First-principles data

crystal & space group & theory & result \\
\hline
C11H10Cl2CuIN2S2 & P-1 & r²SCAN+rVV10 & C 2p PDOS per atom integrated over occupied states 2.5; occupied C 2p band center relative to the valence band maximum -6.48 eV; S 3p PDOS per atom integrated over occupied states 3.7; occupied S 3p band center relative to the valence band maximum -4.66 eV; I 5p PDOS per atom integrated over occupied states 5.6; occupied I 5p band center relative to the valence band maximum -2.51 eV \\
HfPtCu & Cmcm & r2SCAN meta-GGA & Hf 5d PDOS per atom integrated over occupied states 3.0; mean energy of the filled hafnium 5d states measured from the Fermi level -3.09 eV; Pt 5d PDOS per atom integrated over occupied states 8.9; mean energy of the filled platinum 5d states measured from the Fermi level -4.35 eV; Cu 3d PDOS per atom integrated over occupied states 9.7; mean energy of the filled copper 3d states measured from the Fermi level -2.97 eV \\